{"compound": "tetragonal AcRhSi3", "space_group": "P4/nmm", "method": "r2SCAN", "heat of formation [eV atom⁻¹]": -0.7}
{"compound": "orthorhombic CsAgHfTeSe2", "space_group": "Cmcm", "method": "r2SCAN+rVV10", "heat of formation [eV atom⁻¹]": -1.1}
{"compound": "trigonal Ca3MgCdO5", "space_group": "P3m1", "method": "r2SCAN", "heat of formation [eV atom⁻¹]": -2.6}
{"compound": "monoclinic LaLuSi2B2O10", "space_group": "Pc", "method": "HSE06", "heat of formation [eV atom⁻¹]": -3.1}
{"compound": "rhombohedral ZnInAsSe", "space_group": "R3m", "method": "r2SCAN+rVV10", "heat of formation [eV atom⁻¹]": -0.5}
{"compound": "spinel mercury indium sulfide", "method": "r2SCAN", "heat of formation [eV atom⁻¹]": -0.6}
{"compound": "CaIrO3", "space_group": "P21/c", "system": "no spin", "method": "r2SCAN", "heat of formation [eV atom⁻¹]": -1.9}
{"compound": "tetragonal Cu3Be2B3Te8", "space_group": "P-4", "method": "r2SCAN+rVV10", "heat of formation [eV atom⁻¹]": 0.0}
{"compound": "orthorhombic SmInO3", "space_group": "Pnma", "method": "r2SCAN", "heat of formation [eV atom⁻¹]": -2.8}
{"compound": "orthorhombic BeAl2SnN4", "space_group": "Pmn21", "method": "HSEsol", "heat of formation [eV atom⁻¹]": -1.0}
{"compound": "orthorhombic Al2SiCN2", "space_group": "Cmc21", "method": "HSE06", "heat of formation [eV atom⁻¹]": -1.1}
{"compound": "orthorhombic RbHgF3", "space_group": "Pnma", "method": "r2SCAN", "heat of formation [eV atom⁻¹]": -2.2}
{"compound": "orthorhombic SrLaSc3RuSn2", "space_group": "Pnma", "method": "r2SCAN", "heat of formation [eV atom⁻¹]": -0.5}
{"compound": "cubic Bi2Co2O7", "space_group": "Fd-3m", "method": "r2SCAN", "heat of formation [eV atom⁻¹]": -1.1}
{"compound": "LiCu3", "space_group": "P63/mmc", "method": "r2SCAN", "heat of formation [eV atom⁻¹]": 0.0}
{"compound": "Ag6Mn5PoF36", "space_group": "P1", "method": "r2SCAN+U", "heat of formation [eV atom⁻¹]": -2.0}
{"compound": "Ce20BiO42", "space_group": "P-3", "method": "r2SCAN", "heat of formation [eV atom⁻¹]": -3.6}
{"compound": "orthorhombic nickel selenate (NiSeO4)", "space_group": "Cmcm", "method": "r2SCAN+U", "heat of formation [eV atom⁻¹]": -1.0}
{"compound": "Na9W3SbS16", "space_group": "P-4", "method": "r2SCAN", "heat of formation [eV atom⁻¹]": -1.0}
{"compound": "Rh3Hg2P", "space_group": "P4132", "method": "PBEsol", "heat of formation [eV atom⁻¹]": -0.3}
{"compound": "rhombohedral Mg5TeSe3S", "space_group": "R3m", "method": "HSE06+D3", "heat of formation [eV atom⁻¹]": -1.4}
{"compound": "rhombohedral In6AlAs7", "space_group": "R3", "method": "r2SCAN+rVV10", "heat of formation [eV atom⁻¹]": -0.4}
{"compound": "orthorhombic Pb3SnO8", "space_group": "Immm", "method": "r2SCAN", "heat of formation [eV atom⁻¹]": -1.2}
{"compound": "orthorhombic Ca7CuZn8O16", "space_group": "Pmn21", "method": "r2SCANh", "heat of formation [eV atom⁻¹]": -2.2}